Computed values

Q: What does r2SCAN+U fit to orders give for RbCrF3 (C2/c) (transition: Curie)?
A: The Weiss temperature θ from a fit to spin-configuration energies is 128 K, the magnon bandwidth from energy mapping is 34 meV and the magnon stiffness by total-energy mapping analysis is 28 meV Å².
In experiments on RbCrF3 (phase not stated), the Curie-Weiss temperature is 0 K (fitted 60-570 K).

Task: estimate the r2SCAN meta-GGA result for rhombohedral K<sub>5</sub>Tl<sub>3</sub>Gd<sub>2</sub>O<sub>10</sub> (R-3m, No. 166).
Answer: density ρ 6.62 g cm⁻³, energy relative to competing phases 2 meV per atom and atomisation energy per atom 4.22 eV/atom

Task: estimate the r2SCAN+U+rVV10 result for Na2CuV2F14 (P-1).
Answer: E<sub>f</sub> -2.73 eV/atom

Task: estimate the r2SCAN meta-GGA result for orthorhombic Ni<sub>5</sub>Ga<sub>3</sub>Ge<sub>2</sub> (Cmcm, No. 63).
Answer: density ρ 8.42 g cm⁻³, energy relative to competing phases 3 meV per atom, atomisation energy per atom 4.30 eV/atom and Fermi-level density of states 0.36 per eV per atom

Task: estimate the r2SCAN meta-GGA result for orthorhombic SrPbCu<sub>2</sub>O<sub>4</sub> (Imm2, No. 44).
Answer: volume 13.5 Å^3/atom

Task: estimate the GGA-PBE result for Tm3NiGe4 (Cc).
Answer: volume 20.5 Å^3/atom

Task: estimate the r2SCAN+U result for orthorhombic Hg<sub>2</sub>GeO<sub>4</sub> (Fddd, No. 70).
Answer: density ρ 8.60 g cm⁻³ and energy relative to competing phases 2 meV per atom

Q: What does r2SCAN meta-GGA give for Ba5Fe2Po2O6 (I4/mmm)?
A: The density ρ is 6.77 g cm⁻³, the atomisation energy per atom is 4.97 eV/atom and the Fermi-level density of states is 0.09 per eV per atom.

Q: What does r2SCAN meta-GGA give for monoclinic Pb<sub>2</sub>FeSbO<sub>6</sub> (C2/m, No. 12)?
A: The density ρ is 8.98 g cm⁻³, the energy relative to competing phases is 58 meV per atom and the atomisation energy per atom is 4.45 eV/atom.

Q: What does HSEsol give for tetragonal MgTe (P4<sub>2</sub>/mnm, No. 136)?
A: The theoretical band-gap energy is 3.26 eV.
Experiment gives MgTe (phase not stated) a band gap of 3.6 eV.

Task: estimate the HSE06 hybrid DFT result for HgPdO2 (C2/m).
Answer: theoretical minimum direct band gap 2.47 eV

Q: What does r2SCAN+rVV10 give for trigonal LuAcCl<sub>6</sub> (P3, No. 143)?
A: The E<sub>f</sub> is -2.71 eV/atom.

Task: estimate the r2SCAN meta-GGA result for tetragonal CuCr<sub>5</sub>S<sub>8</sub> (I-4m2, No. 119).
Answer: highest magnetic moment on any atom 3.03 Bohr magnetons, magnetization 0.71 T, absolute value of the spin polarization at E<sub>F</sub> 100 % and energy change from FM to the most stable non-FM ordering 37 meV per magnetic atom

Task: estimate the HSE06 hybrid DFT result for orthorhombic LiPO<sub>3</sub> (Ibam, No. 72).
Answer: E<sub>f</sub> -2.38 eV/atom
Experimentally, LiPO3 (monoclinic, P2/c) has a formation enthalpy of -1254.8 kJ/mol (298 K).

Task: estimate the the Bethe-Salpeter equation (on r2SCAN's bands, from HSE06's gap) result for orthorhombic PbLuO<sub>2</sub>F (Pnma, No. 62) (gap: HSE06).
Answer: energy of the lowest optically active exciton (with E<sub>g</sub> from HSE06) 3.65 eV

Q: What does r2SCAN+rVV10 give for monoclinic BaY<sub>2</sub>F<sub>8</sub> (C2/m, No. 12)?
A: The density ρ is 5.11 g cm⁻³, the energy relative to competing phases is -2 meV per atom and the atomisation energy per atom is 6.12 eV/atom.
Experimentally, it has a density of 4.97 g/cm³ (monoclinic, single crystal).

Task: estimate the GGA-PBE result for tetragonal Fe<sub>2</sub>W<sub>2</sub>O<sub>9</sub> (I4/m, No. 87).
Answer: density ρ 3.51 g cm⁻³, energy relative to competing phases 33 meV per atom and atomisation energy per atom 6.00 eV/atom

Task: estimate the r2SCAN meta-GGA result for monoclinic Ni<sub>2</sub>P<sub>2</sub>O<sub>7</sub> (C2/m, No. 12).
Answer: net magnetic moment μ 0.00 μB/atom

Task: estimate the GGA-PBE result for cubic K<sub>2</sub>FeCl<sub>6</sub> (Fm-3m, No. 225).
Answer: net magnetic moment μ 0.44 μB/atom

Q: What does r2SCAN meta-GGA give for tetragonal KZr<sub>2</sub>Ga<sub>2</sub>Te<sub>2</sub> (I4/mmm, No. 139)?
A: The net magnetic moment μ is 0.00 μB/atom.

Task: estimate the HSE06 hybrid DFT result for triclinic CuW<sub>3</sub>TeI<sub>5</sub> (P-1, No. 2).
Answer: theoretical band-gap energy 2.28 eV

Task: estimate the r2SCAN+rVV10 result for Na3CuF4 (R3m).
Answer: theoretical band-gap energy 1.00 eV

Task: estimate the HSE06 hybrid DFT result for monoclinic Si<sub>4</sub>As<sub>2</sub>S<sub>11</sub> (Cm, No. 8).
Answer: theoretical band-gap energy 3.27 eV

Q: What does r2SCAN meta-GGA give for tetragonal Rb<sub>4</sub>Pb<sub>9</sub> (I4mm, No. 107)?
A: The E<sub>f</sub> is -0.28 eV/atom.